Simulation summary

gallium aluminum phosphide GaAl5P6 (space group P3m1), neutral aluminum vacancy (V_Al) (site 3 of 5), 36-atom supercell
functional: GGA-PBE
remark: doubtful
total magnetic moment per cell: 0.926 μB